First-principles data

With DFT-LDA, we obtain for antipolar orthorhombic (Pbca) ZrO2 with Ce on 6.25% of the cation sites (clamped to the polar phase's (111) plane at 0% biaxial strain, in its own lowest orientation, one quasi-random Zr30Ce2O64 cell) (remark: not checked against measurements) an energy relative to the polar Pca21 film of -8.7 meV per formula unit. With r2SCAN meta-GGA, we obtain for the antipolar o-phase of HfO<sub>2</sub> with space group P 2_1/b 2_1/c 2_1/a (Pbca) (epitaxially strained to the (001) plane of the polar phase at -3% biaxial strain, in its own lowest-energy orientation) (remark: not checked against measurements) an energy relative to the polar Pca21 film of -92.9 meV per formula unit.